Simulation summary

[r2SCAN+rVV10] TlMnPuSe3 in No. 63: mean net atomic charge of Tl from Bader analysis = 0.60 e, mean net atomic charge of Mn from Bader analysis = 1.02 e, mean net atomic charge of Pu from Bader analysis = 1.70 e, mean net atomic charge of Se from Bader analysis = -1.11 e